Computed values

Crystal  Space group  Case  Functional  Energy relative to the unstrained structure [meV per atom]  Uniaxial stress σ (positive in tension) [GPa]
BaSnP2O8  C2/m  +2.4% uniaxial strain along [001], other dimensions held  SevenNet-0+D3(BJ) (machine-learned potential)  2.981  2.682